First-principles data

orthorhombic CH4N2Se [Pmc21, no. 26], at the lattice parameters of CH4N2S / HSE06+D3 / mean NN distance: 1.159 Å / mean first-shell distance at the Se site: 1.863 Å
BaSrAgBi [F-43m], +2% biaxial strain in the (111) plane, other dimensions held / DFT-r2SCAN / mean NN distance: 3.555 Å / shortest Sr–X distance (X in the first shell): 3.540 Å / longest Sr bond length in the first coordination shell: 3.637 Å
tetragonal Sn2TiO4 [P42/mbc, no. 135], (001) biaxial strain, ε_∥ = +4.5%, ε_⊥ = 0 / DFT-r2SCAN / mean NN distance: 2.033 Å / shortest O–X distance (X in the first shell): 1.989 Å / longest O bond length in the first coordination shell: 2.291 Å
rosiaite-type PbSb2O6, (0001) biaxial strain, ε_∥ = -4.5%, ε_⊥ = 0 / DFT-r2SCAN / mean NN distance: 2.014 Å / shortest Sb–X distance (X in the first shell): 1.958 Å / longest Sb bond length in the first coordination shell: 1.958 Å
orthorhombic W2Ti [Cmcm, no. 63], at the lattice parameters of W2Mo / DFT-r2SCAN / mean NN distance: 2.680 Å / mean distance between the titanium site and the 8 closest atoms: 2.762 Å
cubic antiperovskite Sr3SnO, (001) biaxial strain, ε_∥ = -3%, ε_⊥ = 0 / DFT-r2SCAN / mean NN distance: 2.722 Å / shortest Sn–X distance (X in the first shell): 3.534 Å / longest Sn bond length in the first coordination shell: 3.589 Å
hexagonal In2N [P63mc, no. 186], at the lattice parameters of Sc2N / DFT-r2SCAN / mean NN distance: 2.325 Å / mean distance between the indium site and the 3 closest atoms: 2.335 Å
tetragonal Ru4IrPdGe2 [P-4m2, no. 115], at the lattice parameters of Fe4IrPdGe2 / DFT-PBEsol / mean NN distance: 2.553 Å / mean distance between the ruthenium site and the 12 closest atoms: 2.623 Å
orthorhombic TlAlPAs [Pmm2, no. 25], at the lattice parameters of InAlPAs / DFT-r2SCAN / mean NN distance: 2.471 Å / mean distance between the thallium site and the 4 closest atoms: 2.583 Å
tetragonal Sr2ScTaO6 [P4/mmm, no. 123], at the lattice parameters of Ba2ScTaO6 / DFT-r2SCAN / mean NN distance: 2.166 Å / mean distance between the strontium site and the 12 closest atoms: 2.930 Å
MgZn5Se6 [R3], on the lattice of MgCd5Se6 / DFT-r2SCAN / mean NN distance: 2.627 Å / mean distance between the zinc site and the 4 closest atoms: 2.628 Å
tetragonal Al3MoRu2 [P4/mmm, no. 123], at the lattice parameters of Ti3MoRu2 / DFT-r2SCAN / mean NN distance: 2.625 Å / mean distance between the aluminum site and the 8 closest atoms: 2.689 Å
orthorhombic Ca4Ni4AlCd [Pmmm, no. 47], at the lattice parameters of Ca4Pt4AlCd / DFT-r2SCAN / mean NN distance: 2.717 Å / mean first-shell distance at the Ni site: 2.872 Å
monoclinic Y5S6 [C2/m, no. 12], [010], [001] shear strain component = +3.38% / DFT-r2SCAN / mean NN distance: 2.723 Å / shortest Y–X distance (X in the first shell): 2.711 Å / longest Y bond length in the first coordination shell: 2.795 Å
trigonal ordered Hf0.25Zr0.75Sb0.5P0.5 [P3m1, no. 156], (10-10) biaxial strain, ε_∥ = -1.5%, ε_⊥ = 0 / DFT-r2SCAN / mean NN distance: 2.655 Å / shortest P–X distance (X in the first shell): 2.554 Å / longest P bond length in the first coordination shell: 2.596 Å
orthorhombic ZnNi5 [Cmmm, no. 65], at the lattice parameters of MgNi5 / DFT-PBEsol / mean NN distance: 2.477 Å / mean distance between the zinc site and the 12 closest atoms: 2.525 Å
rhombohedral AlGaPbBr6 [R3, no. 146], uniaxial ε_[11-20] = +1%, ε_⊥ = 0 / r2SCAN+D3(BJ) / mean NN distance: 2.449 Å / shortest Al–X distance (X in the first shell): 2.325 Å / longest Al bond length in the first coordination shell: 2.434 Å
hexagonal Zr2Fe3Co [P63/mmc, no. 194], at the lattice parameters of Nb2Fe3Co / DFT-PBEsol / mean NN distance: 2.466 Å / mean distance between the zirconium site and the 16 closest atoms: 2.795 Å
Li9BiSb2 [Immm], +1.5% biaxial strain in the (001) plane, other dimensions held / DFT-HSE06 / mean NN distance: 2.844 Å / shortest Li–X distance (X in the first shell): 2.833 Å / longest Li bond length in the first coordination shell: 3.418 Å
LaNiAl [C2/m], +1.12% shear strain between [010] and [100] / DFT-r2SCAN / mean NN distance: 2.524 Å / shortest Ni–X distance (X in the first shell): 2.461 Å / longest Ni bond length in the first coordination shell: 2.805 Å
trigonal Y9In3O2 [P-3m1, no. 164], [11-20], [1-100] shear strain component = +5.4% / DFT-r2SCAN / mean NN distance: 2.594 Å / shortest Y–X distance (X in the first shell): 2.341 Å / longest Y bond length in the first coordination shell: 2.446 Å
orthorhombic ordered Hg0.2Zn0.8S0.6Se0.4 [Imm2, no. 44], (100) biaxial strain, ε_∥ = +2.4%, ε_⊥ = 0 / DFT-HSE06 / mean NN distance: 2.448 Å / shortest Zn–X distance (X in the first shell): 2.395 Å / longest Zn bond length in the first coordination shell: 2.504 Å
monoclinic CaSiP2O8 [C2/c, no. 15], uniaxial ε_[001] = -3.6%, ε_⊥ = 0 / DFT-r2SCAN / mean NN distance: 1.607 Å / shortest P–X distance (X in the first shell): 1.499 Å / longest P bond length in the first coordination shell: 1.548 Å
SnPt2S2Se4 [P3m1], +1.5% uniaxial strain along [0001], other dimensions held / r2SCAN+D3(BJ) / mean NN distance: 2.527 Å / shortest S–X distance (X in the first shell): 2.434 Å / longest S bond length in the first coordination shell: 2.590 Å